Relaxed structures from a DFT study of C on P's site at the P core of the Lomer edge dislocation in GaP (F-43m)

They can include metastable forms and reference structures, such as a clean host or a free molecule. Learned potentials proposed many of the starting structures, and made any amorphous part.

The defect in the dipole's cell (CGa280P279, charge -1), relaxed in r2SCAN:
560
Lattice="19.1433 -19.3605 -1.9294 19.1434 19.3605 1.9258 0 0 15.4207" pbc="T T T"
Ga 19.165 -17.301 -0.002
P 17.36 -15.87 -0.002
P 21.184 -15.918 -0.002
Ga 19.658 -11.773 -0.002
Ga 23.498 -11.799 -0.002
Ga 15.907 -11.679 -0.001
Ga 12.147 -11.514 -0.001
P 21.595 -10.386 -0.002
P 25.498 -10.448 -0.001
P 10.209 -10.258 -0.001
P 14.078 -10.265 -0.001
P 17.819 -10.34 -0.002
Ga 8.294 -6.415 -0.001
Ga 12.12 -6.415 -0.001
Ga 15.874 -6.311 -0.001
Ga 19.599 -6.22 -0.002
Ga 23.469 -6.196 0.001
Ga 27.419 -6.082 0.022
Ga 31.333 -6.113 -0.015
P 10.207 -5.161 -0.001
P 6.458 -5.024 -0.001
P 13.956 -5.025 -0.001
P 17.66 -4.841 -0.002
P 21.476 -4.825 -0.001
P 25.374 -4.756 0.005
P 33.323 -4.731 0.031
P 29.411 -4.609 0.036
Ga 8.994 -1.189 -0.001
Ga 11.416 -1.189 -0.001
Ga 5.319 -0.79 0
Ga 15.089 -0.79 -0.001
Ga 1.457 -0.713 0.003
Ga 18.946 -0.713 -0.001
Ga 22.833 -0.667 0.002
Ga 35.841 -0.662 0.016
Ga 26.782 -0.582 0.027
Ga 31.811 -0.785 0.251
P 18.779 -18.648 1.924
Ga 21.397 -14.551 1.925
Ga 17.581 -14.515 1.924
P 23.408 -13.198 1.925
P 19.542 -13.14 1.926
P 15.832 -13.004 1.926
Ga 10.208 -8.967 1.927
Ga 14.069 -8.971 1.926
Ga 17.825 -8.999 1.926
Ga 21.605 -8.994 1.925
Ga 25.496 -9.012 1.925
P 8.274 -7.706 1.927
P 12.142 -7.706 1.926
P 15.948 -7.627 1.926
P 19.692 -7.591 1.926
P 23.538 -7.607 1.925
P 27.432 -7.55 1.925
Ga 10.205 -3.881 1.927
Ga 6.571 -3.715 1.927
Ga 13.838 -3.716 1.926
Ga 17.469 -3.482 1.926
Ga 21.3 -3.447 1.925
Ga 25.284 -3.336 1.925
Ga 33.246 -3.216 1.924
Ga 29.822 -3.097 1.925
P 8.448 -2.428 1.927
P 11.962 -2.429 1.927
P 4.91 -2.129 1.927
P 15.497 -2.128 1.926
P 19.289 -2.064 1.926
P 23.159 -2.03 1.925
P 35.499 -2.034 1.924
P 27.226 -1.921 1.925
C 31.611 -1.938 1.925
Ga 7.857 1.833 1.927
Ga 12.554 1.834 1.926
Ga 3.883 2.014 1.927
Ga 16.528 2.015 1.926
Ga 20.387 2.061 1.926
Ga 24.169 2.12 1.925
Ga 34.528 2.093 1.924
Ga 30.998 2.538 1.924
Ga 27.697 2.57 1.925
P 10.207 2.987 1.927
P 5.989 3.333 1.927
P 14.423 3.332 1.926
P 18.371 3.443 1.926
P 22.188 3.497 1.926
P 25.755 3.771 1.925
P 32.94 3.75 1.924
P 29.36 4.103 1.925
Ga 8.273 7.422 1.927
Ga 12.147 7.421 1.926
Ga 16.063 7.56 1.927
Ga 19.898 7.594 1.926
Ga 23.649 7.69 1.925
Ga 27.416 7.846 1.925
P 10.211 8.888 1.928
P 14.067 8.908 1.927
P 17.962 8.978 1.927
P 21.737 9.026 1.926
P 25.484 9.095 1.925
Ga 19.956 13.146 1.928
Ga 23.684 13.051 1.926
Ga 16.084 13.187 1.944
P 18.081 14.54 1.929
P 21.897 14.52 1.926
Ga 31.812 -0.784 3.598
Ga 19.163 -17.304 3.848
P 17.351 -15.881 3.846
Ga 23.468 -6.197 3.85
Ga 27.419 -6.082 3.828
P 25.373 -4.756 3.845
P 33.323 -4.731 3.818
P 29.411 -4.609 3.813
Ga 22.833 -0.667 3.849
Ga 35.841 -0.662 3.832
Ga 26.782 -0.582 3.823
P 33.99 0.752 3.819
P 30.471 1.209 3.824
P 28.227 1.286 3.843
Ga 33.038 5.075 3.846
Ga 29.356 5.351 3.849
P 21.181 -15.919 3.852
Ga 19.657 -11.774 3.853
Ga 23.498 -11.8 3.852
Ga 15.907 -11.679 3.852
Ga 12.147 -11.515 3.852
P 21.595 -10.387 3.853
P 25.497 -10.449 3.851
P 10.209 -10.259 3.854
P 14.077 -10.265 3.854
P 17.819 -10.341 3.853
Ga 8.295 -6.415 3.855
Ga 12.12 -6.416 3.854
Ga 15.874 -6.311 3.854
Ga 19.599 -6.22 3.853
Ga 31.333 -6.113 3.864
P 10.207 -5.161 3.854
P 6.458 -5.024 3.855
P 13.956 -5.025 3.854
P 17.66 -4.841 3.853
P 21.476 -4.826 3.852
Ga 8.994 -1.188 3.854
Ga 11.416 -1.188 3.854
Ga 5.319 -0.79 3.854
Ga 15.089 -0.789 3.853
Ga 1.457 -0.713 3.852
Ga 18.946 -0.713 3.853
P 7.423 0.515 3.854
P 12.987 0.516 3.854
P 3.515 0.666 3.854
P 16.893 0.668 3.853
P 20.768 0.715 3.853
P 24.652 0.791 3.853
Ga 10.208 4.455 3.854
Ga 6.152 4.717 3.854
Ga 14.262 4.717 3.854
Ga 18.16 4.811 3.854
Ga 21.972 4.856 3.853
Ga 25.659 5.09 3.852
P 8.249 5.974 3.854
P 12.167 5.973 3.854
P 16.151 6.161 3.854
P 20.012 6.225 3.854
P 23.722 6.366 3.853
P 27.424 6.563 3.853
P 31.285 6.564 3.851
Ga 10.22 10.339 3.854
Ga 14.069 10.346 3.854
Ga 17.953 10.372 3.854
Ga 21.732 10.367 3.853
Ga 25.491 10.39 3.853
P 23.612 11.734 3.853
P 12.147 11.809 3.854
P 16.022 11.757 3.854
P 19.866 11.773 3.853
Ga 18.226 15.923 3.853
Ga 22.077 15.88 3.854
P 20.253 17.294 3.853
P 31.537 -1.932 5.722
Ga 34.508 2.084 5.741
Ga 31.008 2.514 5.746
P 18.782 -18.649 5.779
Ga 21.395 -14.553 5.78
Ga 17.576 -14.522 5.775
P 23.407 -13.198 5.78
P 19.538 -13.145 5.779
P 15.831 -13.006 5.778
Ga 10.209 -8.969 5.782
Ga 14.069 -8.973 5.782
Ga 17.824 -9.001 5.781
Ga 21.604 -8.995 5.779
Ga 25.498 -9.008 5.773
Ga 29.355 -9.024 5.778
P 8.274 -7.707 5.782
P 12.142 -7.707 5.782
P 15.947 -7.628 5.782
P 19.691 -7.592 5.78
P 23.536 -7.606 5.777
P 27.433 -7.539 5.764
Ga 10.207 -3.881 5.782
Ga 6.575 -3.715 5.782
Ga 13.838 -3.715 5.781
Ga 17.467 -3.483 5.781
Ga 21.291 -3.45 5.78
Ga 25.24 -3.365 5.776
Ga 33.459 -3.377 5.767
Ga 29.383 -3.231 5.77
P 8.45 -2.428 5.782
P 11.963 -2.428 5.782
P 4.916 -2.128 5.782
P 15.496 -2.128 5.781
P 19.286 -2.064 5.78
P 23.148 -2.031 5.778
P 35.544 -2.03 5.77
P 27.163 -1.924 5.769
Ga 7.856 1.833 5.782
Ga 12.555 1.834 5.781
Ga 3.881 2.013 5.781
Ga 16.529 2.015 5.781
Ga 20.389 2.061 5.78
Ga 24.173 2.118 5.778
Ga 27.704 2.564 5.769
P 10.207 2.987 5.782
P 5.988 3.332 5.782
P 14.424 3.332 5.782
P 18.373 3.443 5.781
P 22.192 3.496 5.781
P 32.935 3.748 5.77
P 25.762 3.767 5.778
P 29.372 4.09 5.766
Ga 8.273 7.422 5.781
Ga 12.148 7.421 5.782
Ga 16.063 7.56 5.781
Ga 19.899 7.594 5.781
Ga 23.649 7.69 5.781
Ga 27.416 7.846 5.779
P 10.21 8.888 5.781
P 14.067 8.908 5.781
P 17.962 8.978 5.781
P 21.738 9.026 5.781
P 25.485 9.095 5.781
Ga 19.956 13.146 5.779
Ga 23.684 13.051 5.781
Ga 16.084 13.187 5.764
P 18.082 14.54 5.778
P 21.897 14.52 5.781
Ga 19.164 -17.306 7.709
P 17.358 -15.876 7.708
P 21.181 -15.919 7.708
Ga 19.654 -11.777 7.708
Ga 23.497 -11.799 7.706
Ga 15.905 -11.683 7.709
Ga 12.147 -11.521 7.709
P 21.592 -10.388 7.707
P 25.497 -10.447 7.703
P 10.211 -10.262 7.709
P 14.076 -10.269 7.709
P 17.816 -10.343 7.708
Ga 8.295 -6.415 7.709
Ga 12.12 -6.416 7.709
Ga 15.872 -6.311 7.709
Ga 19.594 -6.222 7.708
Ga 23.456 -6.204 7.707
Ga 27.386 -6.121 7.705
Ga 31.322 -6.125 7.708
P 10.208 -5.161 7.709
P 6.46 -5.024 7.709
P 13.955 -5.025 7.709
P 17.658 -4.841 7.708
P 21.47 -4.827 7.708
P 25.359 -4.767 7.705
P 33.342 -4.767 7.705
P 29.353 -4.656 7.705
Ga 8.995 -1.188 7.709
Ga 11.417 -1.188 7.709
Ga 5.321 -0.79 7.71
Ga 15.09 -0.789 7.709
Ga 1.463 -0.714 7.709
Ga 18.947 -0.713 7.708
Ga 22.834 -0.67 7.706
Ga 35.861 -0.676 7.7
Ga 26.787 -0.584 7.699
Ga 31.912 -0.59 7.673
P 7.424 0.516 7.71
P 12.988 0.516 7.709
P 3.517 0.667 7.71
P 16.895 0.668 7.708
P 20.77 0.714 7.708
P 24.658 0.786 7.707
P 34.035 0.779 7.697
P 28.228 1.29 7.704
P 30.468 1.282 7.704
Ga 10.207 4.455 7.709
Ga 6.151 4.717 7.709
Ga 14.263 4.717 7.709
Ga 18.161 4.81 7.709
Ga 21.974 4.854 7.709
Ga 25.662 5.087 7.706
Ga 33.039 5.072 7.698
Ga 29.361 5.341 7.695
P 8.248 5.973 7.709
P 12.167 5.973 7.709
P 16.152 6.161 7.709
P 20.014 6.225 7.709
P 23.725 6.364 7.708
P 27.429 6.557 7.703
P 31.286 6.56 7.704
Ga 14.075 10.341 7.709
Ga 17.95 10.376 7.704
Ga 21.732 10.367 7.708
Ga 25.492 10.388 7.709
P 23.613 11.733 7.708
P 12.146 11.796 7.711
P 16.019 11.767 7.696
P 19.866 11.774 7.707
Ga 18.259 15.916 7.705
Ga 22.087 15.879 7.708
P 20.268 17.296 7.707
P 18.782 -18.649 9.638
Ga 21.396 -14.551 9.636
Ga 17.576 -14.521 9.642
P 23.408 -13.196 9.635
P 19.538 -13.144 9.637
P 15.831 -13.006 9.639
Ga 10.209 -8.969 9.636
Ga 14.068 -8.973 9.636
Ga 17.823 -9.001 9.636
Ga 21.601 -8.997 9.635
Ga 25.489 -9.02 9.635
Ga 29.352 -9.03 9.635
P 8.275 -7.707 9.636
P 12.142 -7.707 9.636
P 15.946 -7.628 9.636
P 19.689 -7.592 9.635
P 23.532 -7.61 9.635
P 27.419 -7.56 9.635
Ga 10.207 -3.881 9.637
Ga 6.576 -3.715 9.637
Ga 13.838 -3.716 9.637
Ga 17.466 -3.483 9.636
Ga 21.288 -3.451 9.636
Ga 25.23 -3.372 9.635
Ga 33.473 -3.373 9.635
Ga 29.359 -3.227 9.635
P 8.451 -2.428 9.637
P 11.963 -2.428 9.637
P 4.917 -2.128 9.638
P 15.496 -2.128 9.636
P 19.285 -2.064 9.636
P 23.146 -2.032 9.636
P 35.553 -2.032 9.635
P 27.156 -1.928 9.635
P 31.549 -1.927 9.635
Ga 7.856 1.834 9.637
Ga 12.555 1.834 9.637
Ga 3.882 2.014 9.638
Ga 16.529 2.015 9.636
Ga 20.39 2.06 9.636
Ga 24.176 2.115 9.636
Ga 34.518 2.102 9.635
Ga 27.702 2.567 9.635
Ga 31.001 2.558 9.635
P 10.207 2.987 9.637
P 5.988 3.333 9.637
P 14.425 3.332 9.637
P 18.374 3.442 9.636
P 22.193 3.494 9.636
P 25.76 3.768 9.635
P 32.941 3.761 9.635
P 29.355 4.11 9.635
Ga 8.27 7.421 9.636
Ga 12.147 7.421 9.636
Ga 16.065 7.559 9.636
Ga 19.899 7.595 9.635
Ga 23.651 7.689 9.635
Ga 27.422 7.837 9.635
P 10.208 8.886 9.635
P 14.068 8.906 9.636
P 17.961 8.981 9.633
P 21.739 9.025 9.635
P 25.49 9.09 9.635
Ga 19.961 13.143 9.635
Ga 23.686 13.05 9.635
Ga 16.102 13.158 9.634
P 18.086 14.537 9.634
P 21.9 14.52 9.636
Ga 19.163 -17.303 11.569
P 17.351 -15.881 11.57
P 21.182 -15.918 11.564
Ga 19.657 -11.774 11.564
Ga 23.498 -11.799 11.565
Ga 15.907 -11.679 11.566
Ga 12.147 -11.515 11.566
P 21.594 -10.386 11.564
P 25.497 -10.446 11.568
P 10.209 -10.259 11.564
P 14.077 -10.265 11.564
P 17.819 -10.341 11.564
Ga 8.295 -6.416 11.564
Ga 12.12 -6.416 11.564
Ga 15.872 -6.312 11.564
Ga 19.594 -6.222 11.563
Ga 23.456 -6.204 11.564
Ga 27.386 -6.121 11.565
Ga 31.322 -6.125 11.562
P 10.207 -5.161 11.564
P 6.46 -5.025 11.564
P 13.955 -5.025 11.564
P 17.658 -4.841 11.563
P 21.47 -4.827 11.564
P 25.359 -4.767 11.565
P 33.342 -4.767 11.564
P 29.353 -4.657 11.565
Ga 8.995 -1.188 11.565
Ga 11.417 -1.189 11.565
Ga 5.321 -0.79 11.566
Ga 15.09 -0.789 11.564
Ga 1.463 -0.714 11.567
Ga 18.947 -0.713 11.564
Ga 22.834 -0.67 11.566
Ga 35.861 -0.676 11.57
Ga 26.787 -0.584 11.572
Ga 31.912 -0.59 11.598
P 7.424 0.516 11.565
P 12.988 0.516 11.564
P 3.517 0.667 11.566
P 16.895 0.667 11.564
P 20.77 0.714 11.564
P 24.658 0.786 11.565
P 34.036 0.779 11.572
P 28.228 1.29 11.566
P 30.468 1.282 11.566
Ga 10.207 4.455 11.565
Ga 6.151 4.718 11.565
Ga 14.263 4.718 11.564
Ga 18.161 4.81 11.564
Ga 21.973 4.856 11.563
Ga 25.662 5.087 11.565
Ga 33.039 5.072 11.571
Ga 29.361 5.342 11.575
P 8.247 5.974 11.565
P 12.167 5.974 11.564
P 16.152 6.161 11.564
P 20.013 6.227 11.563
P 23.724 6.365 11.564
P 27.429 6.557 11.568
P 31.286 6.56 11.565
Ga 14.074 10.338 11.564
Ga 17.956 10.367 11.564
Ga 21.733 10.366 11.563
Ga 25.493 10.387 11.562
P 23.614 11.733 11.562
P 12.141 11.797 11.564
P 16.026 11.753 11.564
P 19.867 11.773 11.564
Ga 18.267 15.91 11.564
Ga 22.09 15.878 11.564
P 20.271 17.296 11.564
P 18.779 -18.648 13.493
Ga 21.397 -14.551 13.491
Ga 17.581 -14.515 13.493
P 23.408 -13.197 13.491
P 19.542 -13.14 13.491
P 15.831 -13.004 13.492
Ga 10.208 -8.967 13.492
Ga 14.069 -8.971 13.492
Ga 17.825 -8.999 13.492
Ga 21.605 -8.994 13.492
Ga 25.498 -9.008 13.498
Ga 29.355 -9.024 13.492
P 8.274 -7.706 13.492
P 12.142 -7.706 13.492
P 15.948 -7.627 13.492
P 19.692 -7.591 13.492
P 23.537 -7.606 13.494
P 27.433 -7.539 13.506
Ga 10.207 -3.881 13.492
Ga 6.575 -3.715 13.492
Ga 13.838 -3.716 13.492
Ga 17.467 -3.483 13.491
Ga 21.291 -3.45 13.492
Ga 25.24 -3.365 13.494
Ga 33.459 -3.377 13.502
Ga 29.383 -3.231 13.5
P 8.45 -2.428 13.492
P 11.963 -2.428 13.492
P 4.916 -2.129 13.493
P 15.496 -2.128 13.492
P 19.285 -2.064 13.492
P 23.148 -2.031 13.493
P 35.544 -2.03 13.499
P 27.163 -1.925 13.502
P 31.537 -1.933 13.548
Ga 7.856 1.834 13.493
Ga 12.555 1.834 13.492
Ga 3.881 2.014 13.494
Ga 16.529 2.015 13.491
Ga 20.389 2.061 13.492
Ga 24.173 2.119 13.494
Ga 34.508 2.084 13.528
Ga 31.008 2.515 13.523
Ga 27.704 2.564 13.501
P 10.207 2.987 13.492
P 5.988 3.333 13.493
P 14.424 3.332 13.492
P 18.373 3.443 13.492
P 22.191 3.496 13.491
P 32.935 3.748 13.499
P 25.762 3.767 13.492
P 29.372 4.09 13.504
Ga 8.27 7.421 13.493
Ga 12.147 7.421 13.493
Ga 16.065 7.559 13.492
Ga 19.898 7.595 13.493
Ga 23.649 7.691 13.49
Ga 27.416 7.846 13.491
P 10.208 8.887 13.494
P 14.068 8.906 13.492
P 17.961 8.981 13.495
P 21.737 9.026 13.491
P 25.484 9.095 13.491
Ga 23.686 13.05 13.49
Ga 19.961 13.143 13.492
Ga 16.102 13.158 13.495
P 18.086 14.537 13.493
P 21.9 14.52 13.491
P 7.423 0.515 15.42
P 12.987 0.516 15.419
P 3.515 0.666 15.421
P 16.893 0.668 15.419
P 20.768 0.715 15.419
P 24.652 0.791 15.419
P 33.99 0.752 15.45
P 30.471 1.209 15.446
P 28.227 1.286 15.427
Ga 10.207 4.455 15.42
Ga 6.152 4.717 15.42
Ga 14.263 4.717 15.419
Ga 18.16 4.811 15.419
Ga 21.972 4.856 15.419
Ga 25.659 5.09 15.418
Ga 33.038 5.075 15.424
Ga 29.356 5.351 15.421
P 8.248 5.974 15.421
P 12.167 5.973 15.42
P 16.151 6.162 15.42
P 20.012 6.226 15.419
P 23.722 6.366 15.418
P 27.424 6.563 15.418
P 31.285 6.565 15.418
Ga 14.075 10.341 15.419
Ga 17.949 10.376 15.425
Ga 21.731 10.367 15.419
Ga 25.491 10.39 15.418
P 23.611 11.734 15.419
P 12.146 11.796 15.418
P 16.018 11.767 15.432
P 19.865 11.774 15.421
Ga 18.259 15.916 15.422
Ga 22.087 15.879 15.419
P 20.269 17.296 15.42
